Computed values

We ran transition-state theory on r2SCAN+rVV10 with PBEsol's prefactor on an isolated Ir adatom at an Ni-alloyed B-type step edge on Ir(111) (Ni in alternate edge sites) (remark: this method missed its lab check on barriers; the adatom is metastable, as it's lower once it enters or rearranges the surface; the slab's magnetism may be an artefact; the added element's arrangement is assumed) and found that its hopping rate per path for step descent at 25 °C is 0.0035 s⁻¹, its hopping rate per path for step descent at 100 °C is 3.2 s⁻¹, its hopping rate per path for step descent at 250 °C is 7600 s⁻¹ and its hopping rate per path for step descent at 400 °C is 560000 s⁻¹.
We ran PBE0-D3(BJ)/SMD//B3LYP-D4 on H<sub>3</sub>PO<sub>4</sub>-assisted hydrolysis of the Si–O bond in Si(OSiH<sub>3</sub>)(CH<sub>3</sub>)<sub>2</sub>-OSiH<sub>3</sub> (a low-k organosilicate cluster model) in aqueous solution (1 M etchant, +3 explicit H2O, direct reaction, no adduct formed) (remark: this method missed its lab check) and found that its Gibbs energy of activation at 25 °C taken as the largest increase from the reactants or any preceding minimum is 102.5 kJ/mol and its log₁₀(k<sub>TST</sub>/s⁻¹) per bond (25 °C, [etchant] = 1 M) is -5.2.
When the point defect Na<sub>i</sub> in w-AlN (chemical potentials referenced to the elemental phases) is calculated with rev-vdW-DF2 with HSE06 band edges (remark: a lower state may be missing; not checked against measurements), the defect formation energy at mid-gap is 4.82 eV and the thermodynamically stable charge state at E<sub>F</sub> = E<sub>VBM</sub> + E<sub>g</sub>/2 is 1 e.
When the (V<sub>O</sub> + H<sub>i</sub>) complex in monoclinic InGaZnO<sub>4</sub> (space group P2/m) (Ga and Zn ordered in rows, charge +1, Cs symmetry, local vibrational mode: the 3rd highest of 3) is calculated with HSE06 at r2SCAN's lattice, the harmonic frequency calculated in the 84-atom host supercell with one k-point is 860 1/cm.
When wurtzite AlN with Ca on 8.33% of the cation sites and Ti on 8.33% of the cation sites ((0001) film at +3% biaxial strain, one quasi-random Al40Ca4Ti4N48 cell) is calculated with DFT (LDA) (remark: the same calculation in r2SCAN+rVV10 missed its lab check), the square of the thickness-mode electromechanical coupling factor k<sub>t</sub> is 25.3 %.
We ran r2SCAN+rVV10 on the reaction [C5H7O2]* + Mo(C6H6)2 → [C5H7O2]Mo(C6H6)* + C6H6 at a full inhibitor layer of acetylacetone (enol) (bound by Hacac → C5H7O2* + ½ H2; 3.4 per nm²) on pristine TiN(100) (1.78 nm² surface unit cell) (remark: not checked against measurements; a higher saddle may lie on the way; a spectator ligand has slipped on or left its metal; an unconfirmed saddle; its electronic state is in doubt) and found that its activation barrier from the adsorbed state is 4.03 eV.
When the gas-phase dissociation Nb(NtBu)(OH) → Nb(OH) + NtBu is calculated with r2SCAN-D4//ωB97X-D3(BJ) (remark: not checked against measurements; a ground state's spin is unsure), the dissociation energy at 0 K is 5.17 eV.
When the removal of OH from gaseous MoF<sub>2</sub>(OH) to leave MoF<sub>2</sub> is calculated with PBE0-D3(BJ)//ωB97X-D3(BJ) (remark: not checked against measurements), the dissociation energy at 0 K is 4.34 eV.
When Y-substituted AlN in the layered hexagonal phase, kept flat, with Y at 41.7% cation-site occupancy (σ = 0, single SQS configuration, Al<sub>28</sub>Y<sub>20</sub>N<sub>48</sub>) is calculated with r2SCAN+rVV10, the effective CN of Al is 3.9, the average bond length of Al is 1.967 angstrom, the effective CN of Y is 4.6, the average bond length of Y is 2.263 angstrom, the effective CN of N is 3.6 and the average bond length of N is 2.041 angstrom.
We ran r2SCAN+rVV10 on the reaction [C6H5N]H* + CoCp2 → [C6H5N]Co(C5H5)* + CpH (CoCp2 = bis(cyclopentadienyl)cobalt) at a full inhibitor layer of aniline (bound by aniline → C6H6N* + ½ H2; 2.0 per nm²) on clean Co(0001) (1.47 nm² surface unit cell) (remark: not checked against measurements) and found that its ΔE<sub>rxn</sub> (separated reactants → separated products) is -0.14 eV.
When oxygen-vacancy–nitrogen complex near the interface of an amorphous Al<sub>2</sub>O<sub>3</sub> film on amorphous InGaZnO<sub>4</sub> (depth in a-Al<sub>2</sub>O<sub>3</sub> = 1.4 Å, relative to interface 2) is calculated with hybrid DFT (HSE06) (remark: one site in one model; a metastable level; the glass itself may hold the carrier; this method missed its lab check), the +1/0 trap level above the valence band edge of amorphous InGaZnO<sub>4</sub> is 0.82 eV.
When the point defect C<sub>i</sub> in sapphire (Al<sub>2</sub>O<sub>3</sub>) (charge +3, spin 1/2, about C1 symmetry, nucleus: O with 4 Al at 1.86 to 1.98 Å, 2.44 Å from the atom with the most spin) is calculated with hybrid DFT (HSE06) (remark: a lower, rearranged state exists), the a<sub>iso</sub>(¹⁷O) is -15.6 MHz, the ¹⁷O axial hyperfine parameter b with A∥ = a + 2b is -6.71 MHz, the quadrupolar coupling constant χ of oxygen-17 is 2.63 MHz, the η is 0.36, the N↑ − N↓ in the atom's Voronoi cell is 0.038 electrons and the s-projected spin magnetization within the atom's PAW sphere is 0.002 electrons.
We ran DFT (r2SCAN) on C on Si's site at the 90° Shockley partial in cubic Si (space group Fd-3m) (Burgers vector 1/6⟨112⟩, line along ⟨110⟩, glide plane (111), core structure: glide set, with the single-period reconstruction, one defect per 15.4 Å of line) (remark: this method missed its lab check) and found that its defect–dislocation interaction energy, attraction counted as positive, Fermi energy 0.08 eV above the valence band edge is 0.94 eV and its defect–dislocation interaction energy, attraction counted as positive, Fermi energy 0.59 eV above the valence band edge is 0.94 eV.
When a Cl atom (bonded to Si of the surface) of reacted SiCl4 (split into Cl3Si (on Ni and Si) and Cl (on Si)) on bare, unpassivated NiSi(010) (space group No. 62, Pnma setting, b shortest) (surface coverage 0.89 nm⁻²) is calculated with PBEsol ΔSCF on r2SCAN+rVV10 geometries (remark: not checked against measurements; the thin slab distorts; the surface is metastable, as it has a lower form; other products may be lower), the Cl 2p3/2 binding energy shift relative to Cl bonded to Si in gas-phase SiCl<sub>4</sub> (work function of the adsorbate-free surface added) is -3.35 eV.
We ran ωB97M-V/SMD//B3LYP-D4 on the second intermediate in the aqueous cleavage of the Sn-O bond of Sn(OH)3-OZn(OH)(H2O)2 (a cluster model of an oxide of In, Ga, Zn or Sn, such as IGZO or ITO) by H2O2 (keeping its O-O bond) (3 further explicit waters, etchant at 1 mol/L, a path on which the metal first binds the new group; at this point: with the bond whole and a new group other than water on the metal) and found that its Wiberg bond order (WBO) of the tin–oxygen bond to the leaving group is 0.19, its IAO charge on the central Sn atom is 1.93 e and its intrinsic atomic orbital (IAO) charge of the departing oxygen is -0.80 e.
We ran hybrid DFT (HSE06) on the (V<sub>Hf</sub> + V<sub>O</sub>) complex in orthorhombic HfO<sub>2</sub> (space group Pca2<sub>1</sub>) (charge -1, spin 1/2, on the O site with 3 Hf at a mean 2.10 Å, about C1 symmetry, nucleus: Hf with 7 O at 2.06 to 2.25 Å, 3.79 Å from the atom with the most spin) (remark: this charge is never the stable one; the electron may be partly the host's own; the isotropic part lacks core polarization) and found that its isotropic hyperfine coupling constant of ¹⁷⁷Hf is -5.57 MHz and its b(¹⁷⁷Hf) in A∥ = a + 2b is 1.13 MHz.